First-principles data

Q: What does LAK on r²SCAN geometries give for an O atom (bonded to 3 In; to 3 In and 1 Ga without the defect; 3.75 Å from the defect) at interstitial H (charge +1; as a hydroxyl; nearest metals Zn at 2.5 Å, In at 2.6 Å, In at 2.7 Å, Zn at 2.9 Å and In at 3.1 Å) in amorphous multicomponent oxide with In, Ga and Zn cations in a mole ratio of 2:1:2 (remark: such values missed their lab check; a learned potential made the glass)?
A: The quadrupole coupling C_Q of ¹⁷O is 3.00 MHz.

Task: estimate the ωB97M-V/SMD//B3LYP-D4 result for the aqueous cleavage of the Si-Ge bond of SiH2-Ge on an edge of a ten-atom cage cut from silicon and capped with H, as on a (100) face, with Si elsewhere (a cluster model of SiGe) by HF2⁻ (3 additional explicit water molecules, 1 M etchant, associative mechanism) (remark: this method missed its lab check; rough, as its top isn't a saddle; ωB97M-V's barriers for Ge and SiGe are far above those from measured etch rates).
Answer: gas-phase electronic part of the Gibbs energy barrier at 25 °C -70.9 kJ/mol, continuum solvation part of the Gibbs energy barrier at 25 °C 89.8 kJ/mol, zero-point part of the Gibbs energy barrier at 25 °C 2.4 kJ/mol, thermal enthalpy part of the Gibbs energy barrier at 25 °C 4.6 kJ/mol and entropic (-TΔS) part of the Gibbs energy barrier at 25 °C 44.1 kJ/mol

Q: What does r²SCAN with a full core hole give for an O atom (neighbours Zn at 1.95 Å (which has 4 O), In at 2.13 Å (5 O), In at 2.16 Å (5 O), In at 2.17 Å (6 O); 2.59 Å from the defect) at an O vacancy (charge 0; the missing O was bonded to 4 In; nearest metals In at 2.0 Å, In at 2.1 Å, In at 2.2 Å, In at 2.6 Å and Ga at 3.5 Å) in amorphous multicomponent oxide with In, Ga and Zn cations in a mole ratio of 3:1:2 (broadening = 1 eV, energy calibrated to expt. ZnO peak) (remark: such values missed their lab check; a learned potential made the glass; includes a lasting rearrangement of the glass)?
A: The onset of the O K-edge absorption (where the cross-section reaches 0.25 Mb) is 531.43 eV, the centroid of the O K-edge absorption (over 528 to 548 eV) is 538.64 eV, the peak energy of the O K-edge absorption (1st of 3 peaks) is 533.1 eV, the peak energy of the O K-edge absorption (2nd of 3 peaks) is 535.7 eV and the peak energy of the O K-edge absorption (3rd of 3 peaks) is 538.3 eV.

Task: estimate the DFT-PBEsol result for the band of the antisymmetric C-H stretch of CH3 bonded to two Al (the higher in wavenumber of 2 such; one mode per cell) at the reacting site after the step O-SiMe3* + Al2Me6 → O-Al2Me5* + SiMe4 (earlier: SiMe3(NMe2) binds at O-H and loses NMe2 as HNMe2) on α-cristobalite SiO2(101) surface with 4.9 single silanol groups per nm² (simulation cell of 1.6 nm²) (remark: not checked against measurements; the product may have lower forms).
Answer: infrared intensity (per cell, field normal to the surface) 0.0 km/mol

Q: What does HSE06+D3(BJ) give for an O(Hf)2 dangling-bond defect near the a-HfO2/ML-MoS2 interface (1.2 Å into the amorphous HfO2 from interface 1, total charge 0, reaction: O-H → bare O + H on a nearby anion) (remark: one path at one site in one model; not checked against measurements)?
A: The forward barrier is 0.94 eV, the reverse barrier is 0.16 eV and the reaction energy (final less initial state) is 0.78 eV.

Task: estimate the LDA on PBEsol geometries result for magnesium atoms randomly occupying ruthenium lattice sites in ruthenium aluminide in No. 221 (2.8 defects per 100 lattice sites, i.e. 6% of the Ru sublattice).
Answer: density of states at the Fermi level 0.73 states/(eV atom)

Q: What does DFT (r2SCAN) give for vacancy-assisted iridium migration in molybdenum monocarbide in No. 187 (substituting for Mo, as a complex with a vacant Mo site)?
A: The Bader charge of Ir (at the transition state) is 0.37 e, the magnetic moment of Ir (at the transition state) is 0.01 μB, the relaxation volume (at the transition state) is 1.2 Å³ and the shortest Ir-C distance (at the transition state) is 2.10 Å.

Task: estimate the hybrid DFT (HSE06) result for Rh on Al's site in InAl3As4 in P-43m (an ordered alloy).
Answer: emission width at 300 K (electron capture at charge +1) 0.21 eV

Task: estimate the r²SCAN+rVV10 result for the removal of one surface atom as AlI2(g) on clean Al(100) surface after uptake of 9.4 I atoms/nm² (cell area 1.27 nm²) (remark: not checked against measurements; a rebuilt layer, which a real surface needn't reach; an upper bound).
Answer: removal energy (at the easiest site found, with any ligands taken from the surface) 2.52 eV

Q: What does DFT (r2SCAN) give for the 84 O atoms in non-crystalline Ga-Zn oxide of metal composition Ga:Zn = 1:2 (melt-quench model no. 6, without defects) (remark: not checked against measurements; a learned potential made the glass)?
A: The standard deviation over atoms of the initial-state O 1s shift is 0.38 eV, the lowest initial-state O 1s binding-energy shift (relative to their mean) is -0.70 eV and the highest initial-state O 1s binding-energy shift (relative to their mean) is 0.89 eV.

Q: What does DFT (r2SCAN) give for C diffusion along the Σ7 (321)[-111] symmetric tilt grain boundary in bcc Mo (remark: this method missed its lab check)?
A: The activation energy including any defect formation (along [-111]) is 0.55 eV, the activation energy including any defect formation (along [1-45]) is 2.73 eV, the activation energy in the easiest direction minus the bulk's is -0.77 eV and the activation energy in the easiest direction minus the bulk's, plus the segregation energy is -2.61 eV.

Task: estimate the DFT (r2SCAN) result for Ge migration by the vacancy mechanism in TiB2 in P6/mmm (on Ti's site, paired with a vacancy of Ti) (remark: not checked against measurements; activation energies built on it missed their lab check).
Answer: migration barrier (within the (001) plane) 4.91 eV, upper bound on the migration barrier (in all three dimensions) 8.53 eV and top of the highest hop in which the guest moves (above the lowest guest-vacancy pair) 4.91 eV

Task: estimate the r²SCAN+rVV10 result for 4H-SiC(11-20) with 1.9 Cl per nm² adsorbed onto the initially bare surface (cell area 1.07 nm²) (remark: this method missed its lab check on level shifts).
Answer: shift of the vacuum level from the unmodified surface (against the potential deep in the slab) 0.25 eV

Q: What does DFT (r2SCAN) give for polar orthorhombic (Pca21) Hf0.5Zr0.5O2 with Ag on 6.25% of the cation sites and compensating vacancies on 4.69% of the O sites (stress-free, one quasi-random Hf15Zr15Ag2O61 cell) (remark: not checked against measurements)?
A: The lattice constant a is 5.250 Å, the lattice constant b is 5.060 Å and the lattice constant c is 5.114 Å.

Q: What does DFT (r2SCAN) give for a defect-free O site near the interface of GeO2 on the Ge(001) substrate (0.6 Å into the amorphous GeO2 from interface 1, total charge +1, reaction: H in a bond of the channel → H on the interface's O) (remark: one path at one site in one model; an end point may not be fully relaxed; more than one step, with one saddle converged; the reactants have a lower arrangement; only H's modes are counted; not checked against measurements)?
A: The zero-point correction to the forward barrier (with hydrogen) is -0.091 eV, the zero-point correction to the forward barrier (with deuterium) is -0.065 eV, the zero-point correction to the reverse barrier (with hydrogen) is -0.191 eV, the zero-point correction to the reverse barrier (with deuterium) is -0.135 eV, the zero-point correction to the reaction energy (with hydrogen) is 0.100 eV and the zero-point correction to the reaction energy (with deuterium) is 0.071 eV.

Q: What does ωB97X-D3(BJ) give for the reactant complex of the gas-phase reaction RuCp2 + Si(OH)(OSiH3)3 → RuCp(OH) + Si(OSiH3)3(cyclo[CHCHCHCHCH]) (singlet; second reactant: a molecular model of a lone silanol; surface modeled: silica)?
A: The Si-C distance (bond that the reaction forms) is 3.73 Å and the Si-C Mayer bond order (bond that the reaction forms) is 0.00.